Task: estimate the mBEEF result for a neutral vacant Rh site in LaRhPdGa₂ (No. 129) (30-atom supercell).
Answer: DOS near E_F (about ±0.4 eV) 0.535 states/eV per atom

Q: What does MS0 give for Nb₅Ga₂Sb (No. 140)?
A: The DOS near E_F (about ±0.4 eV) is 0.340 states/eV per atom.

Task: estimate the PBEsol result for a substitutional Ti impurity at the Cr site in CrPd₃Au₂ (No. 10) (1 in every 4 substituted).
Answer: DOS near E_F (about ±0.4 eV) 0.773 states/eV per atom, near-E_F spin polarization 9.66 %, net magnetic moment of the simulation cell (spin only) 3.246 μ_B and highest spin moment of any atom 3.298 μ_B

Q: What does LAK give for a substitutional S impurity at the N site (site 3 of 4) in Ta₃Nb₄C₃N₄ (No. 156) (x_S = 25%)?
A: The DOS near E_F (about ±0.4 eV) is 0.389 states/eV per atom.

Q: What does v2-sregTM give for a neutral Cu-on-Ge antisite in Cu5Ge (Cmmm) (36-atom cell)?
A: The DOS near E_F (about ±0.4 eV) is 0.321 states/eV per atom.

Task: estimate the r2SCAN+SOC result for a neutral vacant C site (next to 6 Nb) in Hf₂TaNb₃C₆ (No. 164) (48-atom supercell).
Answer: DOS near E_F (about ±0.4 eV) 0.294 states/eV per atom

Q: What does r2SCAN give for a neutral N interstitial in HfCo₄Ag (No. 216) (24-atom supercell)?
A: The DOS near E_F (about ±0.4 eV) is 0.815 states/eV per atom, the near-E_F spin polarization is -52.97 %, the net magnetic moment of the simulation cell (spin only) is 21.25 μ_B and the highest spin moment of any atom is 1.794 μ_B.

Q: What does SCAN give for GeP2 (Pa-3)?
A: The DOS near E_F (about ±0.4 eV) is 0.246 states/eV per atom.

Q: What does LDA give for a substitutional Re impurity at the Co site in PdCoO₂ delafossite (1 in every 7 substituted)?
A: The DOS near E_F (about ±0.4 eV) is 0.520 states/eV per atom, the near-E_F spin polarization is 3.12 %, the net magnetic moment of the simulation cell (spin only) is 1.756 μ_B and the highest spin moment of any atom is 1.219 μ_B.

Q: What does r2SCAN+rVV10 give for a substitutional Ge impurity at the In site (next to 8 In and 4 Y) in YScIn₆ (No. 123) (1 in every 24 substituted)?
A: The DOS near E_F (about ±0.4 eV) is 0.394 states/eV per atom.

Task: estimate the LDA result for Y₆RuIn₂ (No. 157).
Answer: DOS near E_F (about ±0.4 eV) 1.214 states/eV per atom

Q: What does r2SCAN give for Sc₆WSi₇ (No. 15) (far configuration) (remark: doubtful: the average over energy may be far from the value at the Fermi level itself, and can even change the other way)?
A: The DOS near E_F (about ±0.4 eV) is 0.463 states/eV per atom.